DFT results

[rev-vdW-DF2] loss of one Br atom from adsorbed MoOBr to the surface, forming MoO* and Br*, on Si-terminated MoSi2(112) in the tetragonal phase: breaking Mo-Br bond distance at the TS = 3.22 Å, absolute value of the transition-state imaginary frequency, frozen slab = 75 cm⁻¹, net adsorbate charge at the transition state from Bader analysis = -1.20 e, ZPE correction to E_a,fwd = -0.02 eV
[rev-vdW-DF2] the reaction MoBr4* + Zn* → MoBr3* + ZnBr* on Mo(110) precovered with 14.3 Zn per nm², 1.12 nm² cell (remark: the barrier may be too low, as DFT didn't follow the whole path; DFT didn't follow the whole path): breaking Mo-Br bond distance at the TS = 2.61 Å, Br-Zn separation at the saddle point for the nascent bond = 2.93 Å, absolute value of the transition-state imaginary frequency, frozen slab = 17 cm⁻¹, net adsorbate charge at the transition state from Bader analysis = -1.02 e, ZPE correction to E_a,fwd = -0.01 eV